Computed values

Formula  Space group  System  Theory  Remark  Result
amorphous InGaZnO4 of low density (5.24 g/cm³)  -  O atom (bonded to 3 Ga; to 2 Ga without the defect; 3.89 Å from the defect) at an O vacancy holding one H (charge -1; as H on metal; the missing O was bonded to 1 In, 1 Ga and 1 Zn; nearest metals Ga at 1.8 Å, Zn at 2.1 Å, In at 2.3 Å, Zn at 2.9 Å and Zn at 3.2 Å)  HSE06 on r2SCAN geometries  such values missed their lab check; a learned potential made the glass; it may ionize in a larger cell; metals trap two of the electrons, and in HSE06 such forms are almost never as stable as charge +1  quadrupole coupling C_Q of ¹⁷O 3.31 MHz
Si0.5Ge0.5(100)-(2×1), with one Cl on each dimer atom  -  recoil ejection of GeCl from the surface, kick along the outward normal to the group GeCl as a whole, which has 2 Ge-Ge and 1 Ge-Si bonds to the surface and whose Ge lies 2.05 Å below the highest atom, 1.22 nm² cell at 0 K  r2SCAN molecular dynamics  not checked against measurements; the threshold for a recoil of one of its atoms alone could be quite different  threshold recoil energy 6.81 eV; ratio of the threshold recoil energy to the frozen-atom removal energy 1.34
single Zr adatom on a free-standing pristine hexagonal SiO$_2$ bilayer  -  at the top of the penetration barrier  r2SCAN+rVV10  -  distance from the sheet's mid-plane 1.27 Å; Bader charge of Zr 0.54 e; Hirshfeld moment of Zr 2.67 μB; net spin moment 4 μB; shortest Zr-O distance 2.56 Å; shortest Zr-Si distance 3.00 Å
reaction [Co(H$_2$O)$_6$]²⁺ + C$_4$H$_5$NO$_4$²⁻ ⇌ [Co(C$_4$H$_5$NO$_4$)(H$_2$O)$_3$] + 3 H$_2$O in aqueous solution  -  ligand, in any protonation state: iminodiacetate  ωB97M-V/C-PCM//B3LYP-D4 with no outer waters  the same calculation in ωB97M-V/SMD missed its lab check  log10 of the binding constant at 25 °C 28.4
bare W(110)  -  isopropoxodimethylaluminium adsorbed on a full inhibitor layer of bis(dimethylamino)dimethylsilane (bound by SiMe2(NMe2)2 → SiC4H12N* + C2H6N*; 1.3 per nm²), 1.48 nm² cell  transition-state theory on rev-vdW-DF2//r2SCAN+rVV10  not checked against measurements; with estimated vibrations  log10 of the rate constant of molecular desorption in s⁻¹ (150 °C) 12.9
the Ti adatom on Si/Ti-terminated FeB-type TiSi(010)  -  ideal cut  r²SCAN  this method missed its lab check on pure metals' adatoms; its lowest form is Ti on Si's site plus Si adatom; may not be converged with the cell's size; uses lower magnetic states in which it wasn't relaxed; this ideal face wouldn't be stable in equilibrium  migration barrier (along [001]) 1.81 eV; activation energy of diffusion, formation plus migration (along [001], stoichiometric crystal at 300 °C) 2.81 eV; saddle-point energy relative to the unreconstructed defect (along [001]) 1.20 eV
the reaction Rh(CH2CHCHCH2)* → Rh(CH2CHCCH2)* + H* on Rh(111)  -  -  optB88-vdW//rev-vdW-DF2  the same calculation in rev-vdW-DF2 missed its lab check  activation barrier from the adsorbed reactant 0.69 eV
reaction 1/2 [RhCl(CO)2]2(g) + 2 AlI3(g) → RhAl(s) + AlClI2(g) + 2 CO(g) + 2 I2(g)  -  -  optB88-vdW//rev-vdW-DF2  this method missed its lab check, putting depositions too far uphill  electronic reaction energy 2.24 eV; reaction free energy with each gas at 1 bar (200 °C) 0.58 eV; reaction free energy with each gas at 1 bar (300 °C) 0.26 eV; reaction free energy with each gas at 1 bar (400 °C) -0.05 eV
Ge-Si bond oxidation by H$_2$O$_2$ + NH$_3$ in water (SiGe, cluster model Ge(SiH$_3$)(OH)$_2$-SiH$_3$)  -  +3 explicit H2O, [preassociated etchant] = 1 M, stepwise oxidation  r2SCAN-D4/SMD//B3LYP-D4  this method missed its lab check  Gibbs energy of the reactant complex relative to the separated reactants (25 °C) 13.3 kJ/mol; Gibbs energy of the first transition state relative to the separated reactants (Si-O forms and H transfer, 25 °C) 32.5 kJ/mol; Gibbs energy of the first intermediate relative to the separated reactants (with the bond whole, 25 °C) 19.2 kJ/mol; Gibbs energy of the second transition state relative to the separated reactants (Ge-Si breaks, 25 °C) 34.5 kJ/mol; Gibbs energy of the second intermediate relative to the separated reactants (with the bond broken and nothing in its place, 25 °C) 16.7 kJ/mol; Gibbs energy of the third transition state relative to the separated reactants (Ge-O forms, Si-O forms and O-O breaks, 25 °C) 38.7 kJ/mol
reaction Ni(Me-amd)2(g) + 2/3 Si3H8(g) → NiSi2(s) + HMe-amd(g) + CH3NCCH2(g) + CH2NH(g) + 8/3 H2(g)  -  HMe-amd: N,N'-dimethylacetamidine, Me-amd: N,N'-dimethylacetamidinate  CCSD(T) with measured sublimation enthalpies and rev-vdW-DF2's formation energy of the solid  -  reaction enthalpy at 298 K 0.05 eV
the gas-phase dissociative ionization e⁻ + InMe2(nBu) → InMe2 + nBu⁺ (rearranged) + 2 e⁻  -  -  PBE0-D3(BJ)//ωB97X-D3(BJ)  not checked against measurements  thermochemical threshold energy at 0 K 9.46 eV
antiparallel bilayer of InSe sliding from AbbA BaaB to AbbA CbbC stacking  -  sites labeled bottom to top, uppercase for anions and lowercase for cations  LDA  not checked against measurements  lattice constant (fixed at the lone layer's) 3.951 Å; sliding barrier (out of AbbA CbbC stacking) 24.71 meV per unit cell; sliding barrier per area (out of AbbA CbbC stacking) 1.828 meV/Å²; sliding barrier (out of AbbA BaaB stacking) 16.95 meV per unit cell; peak interlayer shear stress (out of AbbA CbbC stacking) 425 MPa
LiSr2Ge3  Pnnm  r2SCAN structure, axes c < a < b  r2SCAN + Boltzmann transport with a constant relaxation time  this method missed its lab check on Hall coefficients for a constant mean free path; so anisotropic that a polycrystal's value can lie far from the mean; numerically unsure, as it hardly conducts in one direction  ordinary weak-field Hall coefficient at 295 K (negative if electron-like) (field along a) 8.68 ×10⁻¹⁰ m³/C; ordinary weak-field Hall coefficient at 295 K (negative if electron-like) (field along b) 15.6 ×10⁻¹⁰ m³/C; ordinary weak-field Hall coefficient at 295 K (negative if electron-like) (field along c) 29.5 ×10⁻¹⁰ m³/C; ordinary weak-field Hall coefficient at 295 K (negative if electron-like) (averaged over directions) 17.9 ×10⁻¹⁰ m³/C
a-HfO$_2$ with an OH site density of 6.7 sites/nm²  -  reaction HfCl4 → HfCl3* + Cl* at a full inhibitor layer of butylamine (bound by BuNH2 + OH* → C4H10N* + H2O; 4.2 per nm²), in-plane cell area 1.19 nm²  r2SCAN+rVV10  not checked against measurements; from a constrained structure, not a true saddle; one patch of a glass that a learned potential made; other bonds change too  transition-state energy (relative to the separated reactants) -1.70 eV; shift of the transition-state energy by the inhibitor (inhibited less uninhibited surface, each at its best site) 0.57 eV
gaseous Co(OMe)  -  name: methoxocobalt  B2GP-PLYP-D3(BJ)//ωB97X-D3(BJ)  not checked against measurements; a ground state's spin is unsure; not a one-electron transition, so may not be a spectrum's first strong band  vertical ionization energy 7.62 eV
SiCl$_2$I* decomposition to SiCl$_2$* + I* on the Si termination of C49-TiSi$_2$(021) in the a < c < b cell setting  -  -  harmonic transition-state theory on rev-vdW-DF2  this method missed its lab check on barriers; the surface itself rearranges; a bond is so stretched that an adsorbate may be little more than its pieces  log10 of the forward rate constant in s⁻¹ (200 °C) 9.5; log10 of the forward rate constant in s⁻¹ (300 °C) 10.2; log10 of the forward rate constant in s⁻¹ (400 °C) 10.7
isolated neutral Sn–Te atom pair  -  lowest electronic state found, positive when Te carries the partial positive charge  scalar-relativistic r2SCAN  -  dipole moment (1.4 Å apart) 1.11 D; dipole moment (1.5 Å apart) 1.02 D; dipole moment (1.6 Å apart) 0.89 D; dipole moment (1.8 Å apart) 0.46 D; dipole moment (2 Å apart) -0.17 D; dipole moment (2.2 Å apart) -0.95 D
otherwise H-terminated Si(001)-(2×1) with rebonded SB steps  -  reaction GeH3SiH3(g) → GeH3* + SiH3* (dissociative adsorption) at two neighbouring rebonded atoms at a step's foot (bare Si and bare Si), in-plane supercell area 4.73 nm²  RPBE//r2SCAN+rVV10  r2SCAN+rVV10 missed its lab check on barriers  activation barrier (from the adsorbed state) 0.28 eV; transition-state energy (relative to the separated reactants) 0.34 eV; overall barrier (largest rise from any state to a later one) 0.34 eV
amorphous InZnO_x (In/Zn = 1/1)  -  O atom (bonded to 3 In and 1 Zn at 1.94 to 2.19 Å), defect-free, melt-quenched sample 3  LAK on r2SCAN geometries  such values missed their lab check; a learned potential made the glass  quadrupole coupling C_Q of ¹⁷O 2.13 MHz
RhSi (101)  Pnma  outer planes as cut: Rh2/Rh2/Si/Si at depths of 0.0/1.7/1.9/2.4 Å, axes: 5.6 × 3.1 × 6.4 Å  rev-vdW-DF2  not checked against measurements  surface energy (at mid-range chemical potentials) 4.1 J/m2; surface energy (Si-poor limit) 3.5 J/m2; surface energy (Si-rich limit) 4.7 J/m2
GaN with 41.7% cation-site Gd doping in the layered-hexagonal (h-BN-type) phase, layers held planar  -  zero pressure, one Ga$_{28}$Gd$_{20}$N$_{48}$ SQS  r²SCAN  not checked against measurements  lattice constant a 3.662 Å; lattice constant c 4.930 Å
4H-SiC  -  O interstitial complexed with a C interstitial, 4H polytype, charge +2, Cs symmetry, local vibrational mode: the 2nd highest of 6 found about its light atoms  PBEsol at r2SCAN's lattice  further local modes may be missing  harmonic wavenumber 1088 cm-1
bixbyite In$_2$O$_3$  Ia-3  Pd-on-In substitution, In site with S$_6$ symmetry, charge state +1, free-carrier scattering neglected, defect concentration 1 × 10²⁰ cm⁻³, at 300 K, within the RTA  HSE06 (partly with r2SCAN force constants) + T-matrix and Boltzmann transport  the same calculation in r2SCAN missed its lab check on dopants that give free carriers; the defect's scattering is probably a little low  phonon frequency (below which 50% of the heat is carried) 1.5 THz; phonon mean free path (below which 50% of the heat is carried) 120 nm
aqueous conversion of [YF4(OH)(H2O)2]²⁻ (pentagonal bipyramidal, singlet) to [YF4(OH)(H2O)]²⁻ (octahedral, singlet)  -  balancing H2O in the liquid state  ωB97M-V/SMD//B3LYP-D4 with no outer waters  not checked against measurements  standard Gibbs energy change at 25 °C -15.8 kJ/mol
gaseous HfCl(OMe)2  -  name: chlorodimethoxohafnium  ωB97M-V//ωB97X-D3(BJ)  not checked against measurements  vertical ionization energy 6.76 eV; adiabatic ionization energy 6.50 eV; vertical electron affinity 0.56 eV; adiabatic electron affinity 0.62 eV; anion vertical detachment energy 0.68 eV
gas-phase reaction MoOCl4 + Si(OH)2(OSiH3)2 → Mo(OSi(OH)(OSiH3)2)(OH)Cl4  -  second reactant: a molecular model of a geminal silanol; surface modeled: silica  transition-state theory with Eckart tunneling on ωB97M-V//ωB97X-D3(BJ) (ωB97X-V for some structures)  not checked against measurements  log10 of the rate constant in cm³ molecule⁻¹ s⁻¹ (100 °C, high-pressure limit) -30.2; log10 of the rate constant in cm³ molecule⁻¹ s⁻¹ (200 °C, high-pressure limit) -27.4; log10 of the rate constant in cm³ molecule⁻¹ s⁻¹ (300 °C, high-pressure limit) -25.5; log10 of the rate constant in cm³ molecule⁻¹ s⁻¹ (400 °C, high-pressure limit) -24.1
MoSi2  I4/mmm  C11b structure, in compression along [001], other stresses relaxed  r²SCAN  -  transverse strain (along [100], at 12% compressive strain) 2.9 %; transverse strain (along [100], at 14% compressive strain) 3.7 %; transverse strain (along [100], at 16% compressive strain) 4.8 %
the reactant complex of the gas-phase reaction Si(OCH3)3(CH2CH2CH3) + Si(O)(OSiH3)3 → Si(OCH3)3(CHCH2CH3) + Si(OH)(OSiH3)3  -  doublet; second reactant: a molecular model of a non-bridging oxygen, which is an Si-O radical; surface modeled: silica  ωB97X-D3(BJ)  -  entropy at 298 K and 1 bar relative to the separated reactants -231.1 J/(mol K); total Hirshfeld charge on the first reactant's atoms 0.13 e; net spin population on the first reactant's atoms 0.07
V_O defect in amorphous In-Ga-Zn oxide, In/Ga/Zn = 3/1/2  -  E$_F$ = E$_{CBM}$, μ = ½E(O$_2$)  r²SCAN  a learned potential made the glass; not checked against measurements  standard deviation over samples of the formation energy at the most stable site (charge +2) 0.25 eV; standard deviation over samples of the formation energy at the most stable site (charge 0) 0.25 eV
initially bare ZrO$_2$(-111) (monoclinic phase) + 5.3 HCl/nm² adsorbed  -  removal of one surface atom as H2O(g), 1.33 nm² slab cell  rev-vdW-DF2//r2SCAN+rVV10  not checked against measurements; a rebuilt layer, which a real surface needn't reach; an upper bound  removal energy (at the easiest site found, with any ligands taken from the surface) 1.34 eV
gaseous Mg(NMe2)2  -  name: bis(dimethylamido)magnesium  binary-encounter-Bethe (BEB) theory on Hartree-Fock orbitals with an ωB97M-V threshold  not checked against measurements  total electron-impact ionization cross section at 8 eV 0.236 Å²; total electron-impact ionization cross section at 10 eV 1.19 Å²; total electron-impact ionization cross section at 12 eV 2.09 Å²; total electron-impact ionization cross section at 15 eV 3.92 Å²; total electron-impact ionization cross section at 20 eV 7.98 Å²; total electron-impact ionization cross section at 30 eV 13.8 Å²
one In atom on suspended single-layer 1H-MoS$_2$ with two adjacent S2 double vacancies, each an empty column  -  relaxed adsorbed position, 77 atoms per periodic cell of the sheet  r2SCAN+rVV10  -  highest filled level relative to the vacuum (on the atom's side) -5.49 eV; lowest empty level relative to the vacuum (on the atom's side) -4.89 eV